crystal & symmetry & functional & result & measured \\
\hline
K$_3$ORb & Cmcm & GGA-PBEsol & volumetric mass density 1.36 g cm⁻³; density of states at the Fermi level 0.29 per eV per atom & - \\
beta-platinic oxide & - & r²SCAN & volumetric mass density 11.73 g cm⁻³; formation energy with respect to competing phases -171 meV/atom; cohesive energy 4.41 eV atom⁻¹ & PtO2 (P-3m1): density 10.2 g/cm³ \\